DFT results

trigonal Ba<sub>2</sub>MnO<sub>3</sub> (P-3m1, trigonal), at 16 GPa by optB86b-vdW → net magnetic moment μ 0.83 μB per atom
hexagonal SrAl<sub>2</sub>P<sub>2</sub> (P6<sub>3</sub>/mmc, hexagonal) by PBEsol (remark: doubtful: the gap is so narrow that the bands may be crossed or inverted) → theoretical bandgap energy 0.04 eV
CaRhCl6 (R-3) by PBEsol → ΔH<sub>f</sub> -1.21 eV atom⁻¹
rhombohedral BaTl<sub>2</sub>Se<sub>2</sub>O<sub>8</sub> (R-3m, rhombohedral), +1.8% shear strain between [0001] and [11-20] by r2SCAN → conduction-band effective mass 0.61 mₑ
rhombohedral Li<sub>3</sub>PtPd<sub>8</sub> (R-3m, rhombohedral) by HSE06 → theoretical bandgap energy 0.00 eV
HgGaSbTe (R3m) by r2SCAN → single-crystal elastic constant C44 20.51 GPa, VRH Poisson's ratio 0.288, isotropic aggregate V<sub>P</sub> 3.333 km s⁻¹, speed of sound (shear waves, polycrystal) 1.818 km s⁻¹, elastic Debye temperature θ<sub>D</sub> 190.2 K
tetragonal ZrRuCoGa (P4<sub>2</sub>/mmc, tetragonal) by OFR2 → average DOS within approximately ±0.4 eV of the Fermi level 0.342 states/eV per atom
trigonal Nb<sub>2</sub>Sn<sub>3</sub>SSe<sub>9</sub> (P3m1, trigonal), +1.5% biaxial strain in the (0001) plane by r2SCAN+rVV10 → theoretical bandgap energy 0.00 eV